DFT results

crystal, space group, method, result
Cu2LaP2, "P-3m1, no. 164", PET-OMAD-S (machine-learned potential), shear modulus (Hill average) 33.84 GPa; Young's modulus (Hill average) 91.15 GPa; elastic constant C11 161.1 GPa; elastic constant C12 74.76 GPa; elastic constant C13 60.26 GPa; elastic constant C33 179.3 GPa
NiRhSb2Sr, "P4/nmm, no. 129", MACE-MPA-0 (machine-learned potential), shear modulus (Hill average) 30.78 GPa; Young's modulus (Hill average) 81.40 GPa; elastic constant C11 118.1 GPa; elastic constant C12 45.62 GPa; elastic constant C13 60.72 GPa; elastic constant C33 118.5 GPa
Tl4Cr2F2I3Cl3, C2, SevenNet-l3i5 (machine-learned potential), shear modulus (Hill average) 5.56 GPa; Young's modulus (Hill average) 14.69 GPa; highest zone-centre vibration of the computed cell 435.0 cm⁻¹; energy of mixing from Tl2CrFCl3 and Tl2CrFI3 in the Immm structure 0.371 meV/atom; Poisson's ratio (Hill average) 0.320; longitudinal speed of sound in a polycrystal 1.926 km/s
ordered WTe0.75S1.25, "Cm, no. 8", rVV10, shear modulus (Hill average) 31.92 GPa; Young's modulus (Hill average) 78.77 GPa; energy of mixing from WS2 and WTe2 in the P63/mmc structure 24.89 meV/atom; Poisson's ratio (Hill average) 0.234
Ba2Mn2Al5In, I4/mmm, DFT (PBEsol), shear modulus (Hill average) 47.05 GPa; Young's modulus (Hill average) 115.6 GPa; highest zone-centre vibration of the computed cell 411.9 cm⁻¹; energy of mixing from BaMnAl3 and BaMnIn3 in the Pm-3m structure 14.21 meV/atom; Poisson's ratio (Hill average) 0.229; longitudinal speed of sound in a polycrystal 5.258 km/s
Hf2S4Se2Ti, "C2/m, no. 12", SevenNet-0+D3(BJ) (machine-learned potential), shear modulus (Hill average) 25.68 GPa; Young's modulus (Hill average) 64.23 GPa; Poisson's ratio (Hill average) 0.251
Sc6S5, C2/m, PET-OMAD-S (machine-learned potential), shear modulus (Hill average) 58.14 GPa; Young's modulus (Hill average) 146.8 GPa; Poisson's ratio (Hill average) 0.263; longitudinal speed of sound in a polycrystal 7.068 km/s; transverse speed of sound in a polycrystal 4.009 km/s; elastic Debye temperature 506.9 K
Ga3BP4, Amm2, DFT (PBEsol), shear modulus (Hill average) 43.33 GPa; Young's modulus (Hill average) 111.6 GPa; highest zone-centre vibration of the computed cell 627.2 cm⁻¹; energy of mixing from GaP and BP in the P42/mnm structure 146.1 meV/atom; Poisson's ratio (Hill average) 0.288; Vickers hardness (empirical estimate) 6.542 GPa
Cr12Co3Ru, Fm-3, SevenNet-0 (machine-learned potential), shear modulus (Hill average) 60.19 GPa; Young's modulus (Hill average) 166.5 GPa; highest zone-centre vibration of the computed cell 259.3 cm⁻¹; energy of mixing from Cr3Ru and Cr3Co in the Pm-3n structure -1.872 meV/atom; Poisson's ratio (Hill average) 0.383; longitudinal speed of sound in a polycrystal 6.315 km/s
PtNi2Cu3, P-6m2, SevenNet-0 (machine-learned potential), shear modulus (Hill average) 44.23 GPa; Young's modulus (Hill average) 122.2 GPa; elastic constant C11 260.6 GPa; elastic constant C12 178.6 GPa; elastic constant C13 119.1 GPa; elastic constant C33 221.8 GPa
F6RuTl, "R-3m, no. 166", SevenNet-0 (machine-learned potential), shear modulus (Hill average) 6.52 GPa; Young's modulus (Hill average) 17.49 GPa; elastic constant C11 34.38 GPa; elastic constant C12 18.19 GPa; elastic constant C13 10.50 GPa; elastic constant C33 24.21 GPa
Bi4MgO8, "P-1, no. 2", MACE-MPA-0 (machine-learned potential), shear modulus (Hill average) 34.81 GPa; Young's modulus (Hill average) 90.78 GPa; Poisson's ratio (Hill average) 0.304
Co2CuZr3, "P4/mmm, no. 123", MACE-MPA-0 (machine-learned potential), shear modulus (Hill average) 27.29 GPa; Young's modulus (Hill average) 76.07 GPa; elastic constant C11 153.3 GPa; elastic constant C12 98.73 GPa; elastic constant C13 101.6 GPa; elastic constant C33 166.7 GPa
LaPtInGa2, P4/nmm, PET-MAD-S 1.6 (machine-learned potential), shear modulus (Hill average) 25.75 GPa; Young's modulus (Hill average) 69.55 GPa; elastic constant C11 120.2 GPa; elastic constant C12 48.11 GPa; elastic constant C13 61.27 GPa; elastic constant C33 117.0 GPa
CuLa2Si2Zn, "P-6m2, no. 187", SevenNet-l3i5 (machine-learned potential), shear modulus (Hill average) 30.96 GPa; Young's modulus (Hill average) 81.62 GPa; elastic constant C11 128.8 GPa; elastic constant C12 58.41 GPa; elastic constant C13 55.93 GPa; elastic constant C33 87.91 GPa
Ge4Hf3Ni2, "C2/m, no. 12", PET-OMat-S (machine-learned potential), shear modulus (Hill average) 47.25 GPa; Young's modulus (Hill average) 127.5 GPa; highest zone-centre vibration of the computed cell 295.1 cm⁻¹; Poisson's ratio (Hill average) 0.349; longitudinal speed of sound in a polycrystal 4.375 km/s; transverse speed of sound in a polycrystal 2.109 km/s